DFT results

| crystal | space group | system | functional | remark | density of states N(E) averaged over approximately EF ± 0.4 eV [states/eV per atom] |
|---|---|---|---|---|---|
| hexagonal TiMoS₄ | P-6m2, hexagonal | Se(S) (next to 3 Mo), 1 of 16 replaced | TPSS | - | 0.229 |
| monoclinic Ti₂SiGe | C2/m, monoclinic | As(Si), 20% As-doped | r²SCAN | doubtful | 0.537 |
| monoclinic Hf₃NbN₄ | C2/m, monoclinic | - | GGA-PBE | - | 0.305 |
| A15 V3Si | Pm-3n | Zn substituting for Si, 25% Zn | LDA (VWN) | doubtful | 1.255 |
| cubic PdSe₂ (palladium diselenide) | Pa-3, cubic | Cl(Se), 12.5% Cl-doped | GGA-PBE | - | 0.545 |
| orthorhombic Nb₂WCN₂ | Amm2, orthorhombic | Sb(Nb) (next to 2 C and 4 N), 1 of 10 replaced | GGA-PBEsol | - | 0.150 |
| Hf3NiSi4 | Pm | - | r²SCAN | - | 0.450 |
| orthorhombic WMoSi₄ | Cmmm, orthorhombic | - | r²SCAN | - | 0.098 |
| TaMoSe₄ | - | Cl(Se) (next to 1 Mo and 2 Ta) in a sheet, 1 of 24 replaced | r²SCAN | - | 0.408 |
| Sr2TiRuO6 | P4/mmm | H substituting for O (next to 2 Ru), 1 in 24 | TPSS | - | 0.414 |
| rhombohedral Al₄Hf₂C₅ | R-3m, rhombohedral | In(Al) (site 1 of 2), 25% In-doped | BLYP | - | 0.126 |
| CuRh2S4 | I41/amd | neutral S vacancy, 28-atom cell | GGA-PBE | - | 0.468 |